Q: What does RPBE give for Zr at the fcc Al Σ5 (310)[001] symmetric tilt GB (one solute atom per 1.01 nm²) (remark: the same calculation in r2SCAN missed its lab check; may depend on the cell's size)?
A: The min E_seg vs. substitutional solute in bulk Al (E_seg < 0: segregation favored) is -0.37 eV.